First-principles data

[DFT-LDA] SiSe2 (silicon(IV) selenide) (space group I-42d, #122): computed bandgap = 2.39 eV [measured: SiSe2 (phase not stated): band gap 2.4 eV]
[r²SCAN+rVV10] Fe6PtNi5 (space group Cmmm): DOS near EF (about ±0.4 eV) = 0.624 states/eV per atom, spin polarization ratio near the Fermi energy = -55.83 %, largest on-site spin moment = 3.034 Bohr magnetons
[r2SCAN meta-GGA] Cs2Se3 (space group Cmc21, #36): harmonic average of the effective mass of holes over crystal directions = 2.459 m0
[r2SCAN meta-GGA] CaNi3Al2 (space group P6/mmm, #191), neutral vacancy on the Ca sublattice (VCa), 36-atom supercell, elemental reference states: defect formation energy = 2.37 eV
[HSE06 hybrid DFT] BaPd2SnSb(010) (space group P21/m, #11), 7.0-Å-thick slab: computed bandgap = 0.00 eV
[DFT-LDA] Fe13CoIr2 (space group P4/mmm, #123): net magnetization = 2.19 μ_B/atom
[r²SCAN+rVV10] Ti3NiS6(11-20) (space group R-3, #148), 5.8-Å-thick slab (remark: doubtful: the gap is so narrow that the bands may be crossed or inverted): computed bandgap = 0.13 eV [measured: bulk Ni0.3333TiS2 (alloy): band gap 0 eV (a metal, no gap)]
[HSE06 hybrid DFT] Nb3Mo3AgAl (space group R3, #146), Re at the Mo position (ReMo), with 8.33% rhenium: DOS near EF (about ±0.4 eV) = 0.735 states/eV per atom